First-principles data

Ta2Re2W3 (Cm) by DFT-r2SCAN => mean distance from W to its 8 nearest neighbours 2.749 Å, mean distance from Re to its 8 nearest neighbours 2.746 Å
TaNb2W8 (C2/m) by DFT-r2SCAN => mean distance from W to its 8 nearest neighbours 2.765 Å
Nb2MoW5 (Immm) by DFT-r2SCAN => mean distance from W to its 8 nearest neighbours 2.764 Å